Simulation summary

formula; symmetry; theory; result
Co2NiPdN; P4/mmm, No. 123; r²SCAN; "wavelength at the reflectance minimum 400 nm; R at the reflectance dip 39 %"
PdPt3Cu2; P-3m1, No. 164; r²SCAN; "CIE 1976 lightness 86; a* 1; CIELAB yellow-blue coordinate b* 4; CIELAB chroma C* 4"
Rb3ScPu2Te6; C2/m, No. 12; r2SCAN+rVV10; "energy above the hull (EAH) 6 meV/atom; atomization energy per atom 3.88 eV per atom; mass per unit volume 5.82 g cm⁻³; formation energy E_f calculated with spin–orbit coupling (SOC) -1.432 eV per atom"
Tb5CuBi3; P-62m; r2SCAN+rVV10; "stiffness coefficient c11 120 GPa; stiffness coefficient c12 63.9 GPa; stiffness coefficient c13 35.2 GPa; stiffness coefficient c33 116 GPa; stiffness coefficient c44 26.7 GPa"
LiTlPu2Te4; Cm; r2SCAN+rVV10; "Pu spin moment magnitude (with SOC) 4.78 μB; total spin moment (SOC included) 4.87 μB per formula unit"
YRuSb2; P4/nmm, No. 129; r²SCAN; "minimum ruthenium–antimony bond distance d_min 2.61 Å; dNN(Sb–Sb) 3.10 Å; minimum yttrium–ruthenium bond distance d_min 3.21 Å"
C6H8N2O3S; P21/c, No. 14; HSE; theoretical band gap Eg 4.4 eV
C14H6K2O18Tb2; P-1, No. 2; r2SCAN+rVV10; "stiffness coefficient c44 17.8 GPa; stiffness coefficient c55 13.5 GPa; stiffness coefficient c66 13.8 GPa; stiffness coefficient c14 2.6 GPa; stiffness coefficient c15 5.5 GPa; stiffness coefficient c16 4.5 GPa"
L10 PdPt; -; r²SCAN; "orbital-resolved DOS at EF for Pd 4d (eV⁻¹ per Pd atom) 1.49; orbital-resolved DOS at EF for Pt 5d (eV⁻¹ per Pt atom) 1.61"
CuFeIO6; Pc, No. 7; r²SCAN; "energy above the hull (EAH) 19 meV/atom; atomization energy per atom 3.73 eV per atom; mass per unit volume 5.86 g cm⁻³; formation energy E_f calculated with spin–orbit coupling (SOC) -0.731 eV per atom"
C8H20F6N4O6PRh2; P-1; r2SCAN+rVV10; "energy above the hull (EAH) 139 meV/atom; atomization energy per atom 4.39 eV per atom; mass per unit volume 2.32 g cm⁻³"
C6H8B2O4; P-1, No. 2; r2SCAN+rVV10 shifted to the HSE06 gap; "n∞ 1.76; clamped-ion dielectric permittivity ε(∞) 3.11; RI at 589 nm 1.81; static electronic birefringence 0.389; Δn at 589 nm 0.442; Abbe coefficient 21"